| Formula | Symmetry | Case | Theory | Surface energy σ [J/m^2] |
|---|---|---|---|---|
| CuAl3O6 | R-3 | (11-23) surface | r2SCAN+U | 1.8 |